Computed values

When the reaction O-Si(SiCl3)Cl2* + H2O → O-Si(SiCl3)Cl(OH)* + HCl (co-reactant's ligand exchange; following O-H* + Si2Cl6 → O-Si(SiCl3)Cl2* + HCl; the grafted Si is bonded to one O of the surface; SiCl3 = trichlorosilyl) on non-crystalline SiO2 with 4.1 surface OH per nm² (surface cell area 1.45 nm²) is calculated with r2SCAN+rVV10 (remark: one patch of a glass that a learned potential made), the R(H-Cl) in the transition-state geometry, new bond is 2.01 Å, the R(Si-O) in the transition-state geometry, new bond is 1.76 Å, the R(O-H) in the transition-state geometry, bond broken is 1.00 Å, the R(Si-Cl) in the transition-state geometry, bond broken is 2.60 Å and the lower bound on the size of the imaginary frequency along the reaction coordinate at the TS is 73 cm⁻¹.

When the reaction O-H* + HfCl4 → O-HfCl3* + HCl on Si(100)-(2×1):OH,H (one pair per dimer, OH confined to one side of the dimer row) (1.18 nm² surface unit cell) is calculated with r2SCAN+rVV10, the H–Cl separation at the saddle point for the bond that forms is 1.35 Å, the Hf–O separation at the saddle point for the bond that forms is 2.04 Å, the O–H separation at the saddle point for the bond that breaks is 1.63 Å, the Hf–Cl separation at the saddle point for the bond that breaks is 2.76 Å, the lower bound for the imaginary normal-mode frequency of the first-order saddle point is 152 cm⁻¹ and the ΔE_ZPE of the transition state with respect to the isolated reactants is -0.07 eV.

We ran r2SCAN+rVV10 on the reaction O-H* + HfCl4 → O-HfCl3* + HCl (first ligand exchange) on hydroxylated α-Al2O3(0001), with 5.1 terminal OH and 5.1 bridging OH per nm² (1.37 nm² surface cell) and found that its saddle-point distance R(H···Cl) of the bond formed in the reaction is 1.41 Å, its saddle-point distance R(Hf···O) of the bond formed in the reaction is 2.34 Å, its saddle-point distance R(O···H) of the bond broken in the reaction is 1.46 Å, its saddle-point distance R(Hf···Cl) of the bond broken in the reaction is 3.45 Å and its lower limit for the imaginary reaction-coordinate frequency of the activated complex is 270 cm⁻¹.